ScNb5C3 (space group C2/m) by DFT-r2SCAN -> intraband plasma frequency 2.82 eV, rms band velocity at the Fermi level 3.31 ×10⁵ m/s, ρ0λ product 22.3 ×10⁻¹⁶ Ω m², smallest principal plasma frequency 2.17 eV, largest principal plasma frequency 3.11 eV, resistivity × MFP along the best axis 18.7 ×10⁻¹⁶ Ω m²
Y3AsTe2 (space group P-3m1) by r2SCAN+rVV10 -> intraband plasma frequency 4.28 eV, rms band velocity at the Fermi level 6.56 ×10⁵ m/s, ρ0λ product 18.6 ×10⁻¹⁶ Ω m², smallest principal plasma frequency 4.26 eV, largest principal plasma frequency 4.29 eV, resistivity × MFP along the best axis 18.2 ×10⁻¹⁶ Ω m²
Y3IrAl3SnGe (space group P-6) by DFT-r2SCAN -> intraband plasma frequency 2.86 eV, rms band velocity at the Fermi level 5.18 ×10⁵ m/s, ρ0λ product 32.1 ×10⁻¹⁶ Ω m², smallest principal plasma frequency 2.69 eV, largest principal plasma frequency 3.16 eV, resistivity × MFP along the best axis 23.6 ×10⁻¹⁶ Ω m²
BaZn3Sb3 (space group P63/m) by r2SCAN+rVV10 -> intraband plasma frequency 2.21 eV, rms band velocity at the Fermi level 3.91 ×10⁵ m/s, ρ0λ product 40.8 ×10⁻¹⁶ Ω m², smallest principal plasma frequency 2.01 eV, largest principal plasma frequency 2.56 eV, resistivity × MFP along the best axis 29.3 ×10⁻¹⁶ Ω m²
Rh4Pt4Sb (space group I4/mmm) by DFT-r2SCAN -> intraband plasma frequency 5.65 eV, rms band velocity at the Fermi level 4.33 ×10⁵ m/s, ρ0λ product 7.07 ×10⁻¹⁶ Ω m², smallest principal plasma frequency 5.49 eV, largest principal plasma frequency 5.94 eV, resistivity × MFP along the best axis 6.68 ×10⁻¹⁶ Ω m²
CaMg2Au2Al2 (space group R-3m) by DFT-r2SCAN -> intraband plasma frequency 5.77 eV, rms band velocity at the Fermi level 8.57 ×10⁵ m/s, ρ0λ product 13.1 ×10⁻¹⁶ Ω m², smallest principal plasma frequency 5.00 eV, largest principal plasma frequency 6.11 eV, resistivity × MFP along the best axis 12.2 ×10⁻¹⁶ Ω m²
Y3Mn2Fe7 (space group R-3m) by DFT-r2SCAN -> intraband plasma frequency 2.82 eV, rms band velocity at the Fermi level 3.63 ×10⁵ m/s, ρ0λ product 26.1 ×10⁻¹⁶ Ω m², smallest principal plasma frequency 2.00 eV, largest principal plasma frequency 3.15 eV, resistivity × MFP along the best axis 21.5 ×10⁻¹⁶ Ω m²
Ca5PdIn4 (space group P4/mmm) by DFT-r2SCAN -> intraband plasma frequency 5.64 eV, rms band velocity at the Fermi level 8.39 ×10⁵ m/s, ρ0λ product 13.8 ×10⁻¹⁶ Ω m², smallest principal plasma frequency 5.29 eV, largest principal plasma frequency 5.80 eV, resistivity × MFP along the best axis 13.0 ×10⁻¹⁶ Ω m²